TiNbO4 (Cmmm, orthorhombic), neutral missing niobium atom, 24-atom cell, from the pure elements by DFT-PBEsol (remark: doubtful: it includes the strain energy of another functional's geometry) -> formation energy 4.90 eV